[hybrid DFT (HSE06)] orthorhombic Lu2Ba2O5 (Ima2, No. 46), neutral Ba-site vacancy (V_Ba), 36 atoms per supercell (remark: doubtful): net spin moment of the cell = 2 μB
[HISS] orthorhombic Zn3Mg2SSe4(0 1 0) surface (Imm2, No. 44), film 8.1 angstroms in thickness (remark: doubtful: it includes the strain energy of another functional's geometry): surface energy = 0.48 J/m²
[PET-OMAD-S (machine-learned potential)] Pt4In (I4/m): energy of formation = -0.22 eV per atom
[DFT-PBEsol] Cd2MgZn3O6 (Cm): hole mass (harmonic mean over directions) = 0.372 m_e, energy of mixing from CdZn2O3 and CdMg2O3 in the P21 structure = -1.498 meV/atom
[rev-vdW-DF2] orthorhombic Sn2InPd8 (Immm, No. 71): density of states within about 0.4 eV of the Fermi level = 0.344 states/eV per atom
[r²SCAN+SOC] orthorhombic In2Zr3HfMg2 (Fmmm, No. 69): computed band gap = 0.00 eV
[DFT (LDA)] cubic Al12Ti(0 0 1) surface (Im-3, No. 204), film 11.4 angstroms in thickness (remark: doubtful: it includes the strain energy of another functional's geometry): surface energy = 1.16 J/m²
[HSE12] LiTiSi2O6 (C2/c): largest spin moment on one atom = 0.759 μB